Calculated properties

| Crystal | Space group | Method | Result |
|---|---|---|---|
| LaTaCoAu | Amm2, #38 | PBEsol | volume per atom 20 Å³/atom |
| Ba2LaTaO6 | Fm-3m | PBE | calculated minimum vertical band gap 3.606 eV |